Computed values

At the DFT-LDA level, a vanadium-for-tin substitution (next to 4 S and 2 Se) in Nb2Sn3S6Se4 (P1) (site fraction 1/6) (remark: doubtful: the moment doesn't fit the electron count, so bands are partly filled on this k-mesh) shows a net magnetic moment of the simulation cell (spin only) of 2.314 μ_B and a largest local spin magnetic moment μ_spin of 1.568 μ_B. According to WC, Li3SrTa4O12 (Im-3) has a N(E) within ~0.4 eV of EF of 0.137 states/eV per atom. At the r2SCAN+rVV10 level, the Rb2NiBr4Cl2(101) surface (I4/mmm) (17.3 Å slab) shows an E_surf of 0.19 J/m^2. According to DFT (PBEsol), an oxygen-for-sulfur substitution in AgCd2TlS4 (I-42m) (site fraction 1/16) has a substitutional energy of -0.28 eV. According to DFT (PBEsol), CuIrS2 (P21/m) has a B0 of 124 GPa. According to r2SCAN meta-GGA, Cd substituting for In in antiperovskite La3InO (Pm-3m) (1 in 8) has a lattice parameter a of 5.086 Å, a mean dopant-site bond length (CN = 12) of 3.602 Å and a ΔV/V (per-atom volumes) of 0.073 %. At the DFT (PBEsol) level, the cadmium diarsenide(001) surface (P41212) (5.1 Å slab) shows a VBM depth below vacuum of 4.73 eV. According to DFT (PBEsol), Mg2Zn4Se4TeS (Cm) has a harmonic average of the effective mass of holes over crystal directions of 0.332 m0, a G_VRH of 22.16 GPa, a polycrystalline Young's modulus (Hill) of 58.92 GPa, a max. Γ phonon freq. (computed cell) of 336.7 cm^-1, a median optical transition energy of 5.259 eV and a mixing energy relative to MgZn2Se2Te and MgZn2Se2S in the Imm2 structure of 8.625 meV per atom. At the BEEF-vdW level, the V2ZnN(10-10) surface (P63/mmc) (5.0 Å slab) (remark: doubtful: it includes the strain energy of another functional's geometry) shows an E_surf of 2.09 J/m^2. At the HSE06 hybrid DFT level, a neutral N vacancy (next to 3 Sc and 3 Y) in YScN2 (P-3m1) (48-atom cell) (remark: doubtful) shows a net magnetic moment of the simulation cell (spin only) of 0.500 μ_B and a largest local spin magnetic moment μ_spin of 0.025 μ_B. At the r2SCAN meta-GGA level, a rhenium-for-lithium substitution in lithium oxide (Fm-3m) (site fraction 1/32) (remark: doubtful: it includes the strain energy of another functional's geometry) shows a substitutional energy of 8.56 eV. At the DFT (PBEsol) level, the ScSeS(110) surface (C2/m) (14.5 Å slab) shows an E_surf of 0.71 J/m^2. According to HSE06 hybrid DFT, Cd4At7Cl (P1) has a harmonic average of the effective mass of holes over crystal directions of 0.680 m0 and a mixing energy relative to CdAt2 and CdCl2 in the I-42d structure of 3.439 meV per atom. According to HSEsol, a silicon-for-platinum substitution in Cu3Au-type MnPt3 (site fraction 1/24) (remark: doubtful: the cells may be in different spin or electronic states, so their differences needn't come from the stated change) has a net magnetic moment of the simulation cell (spin only) of 37.73 μ_B. According to HSE06 hybrid DFT, the (100) surface of Ca2Pb (Pnma) (18.4 Å film) has a calculated minimum direct band gap of 0.729 eV. As measured, bulk Ca2Pb (PbCl2 type, Pnma) has a band gap of 0.46 eV. At the r2SCAN meta-GGA level, an antimony-for-sulfur substitution (site 2 of 2) in MnCr2GeS6 (R3) (site fraction 1/18) (remark: doubtful: this method may have relaxed the cell to another structure than the given one) shows a N(E) within ~0.4 eV of EF of 0.226 states/eV per atom, a spin polarization P close to the Fermi level of 18.46 % and a net magnetic moment of the simulation cell (spin only) of 30.01 μ_B.